[GAM] aluminum monoxycarbide (I-42d), (110)-oriented surface, film thickness 9.4 Å: VBM depth below vacuum = 5.13 eV
[BLYP] chromium(III) iodide, 2D slab: VBM depth below vacuum = 5.65 eV
[vdW-DF3-opt1] FInO₃Se (P-1), (001)-oriented surface, film thickness 19.6 Å: VBM depth below vacuum = 7.22 eV
[r2SCAN] ordered Ga₀.₅Al₀.₅P₀.₅Sb₀.₅ (Cm), (010)-oriented surface, film thickness 10.2 Å: VBM depth below vacuum = 5.03 eV